Simulation summary

Within DFT (PBE), Cs2CoNiCl6 [P-3m1] (remark: doubtful) is found to have a m_e* of 6.45 mₑ.